Computed values

AcN (space group P63mc), donors: 5, acceptors: 5, bias: 0.97; Kwant, on bands from HSE06 with spin-orbit coupling (remark: or more, for an indirect gap, without phonons); tunnelling resistance at zero bias: 5 log₁₀ of Ω cm²
K2O2Pb (space group P-1); Kwant, on bands from HSE06 with spin-orbit coupling (remark: or more); tunnelling resistance at zero bias: 5 log₁₀ of Ω cm²
ordered MgSe0.5S0.5 (space group P-4m2), donors: 5, acceptors: 5, bias: 0.3, share: 32; Kwant, on bands from HSE06's form (at 32% exact exchange) with spin-orbit coupling (remark: or more); tunnelling resistance at zero bias: 5 log₁₀ of Ω cm²
Cu3Mg2O6Sb (space group R-3c); Kwant, on bands from HSE06 with spin-orbit coupling; tunnelling resistance at zero bias: 4.4 log₁₀ of Ω cm²; tunnelling current at a reverse bias of 0.3 V: -2.2 log₁₀ of A/cm²
Mg2SnSiN4 (space group Pmn21); Kwant, on bands from HSE06 with spin-orbit coupling; tunnelling resistance at zero bias: 4.6 log₁₀ of Ω cm²; tunnelling current at a reverse bias of 0.3 V: -2.6 log₁₀ of A/cm²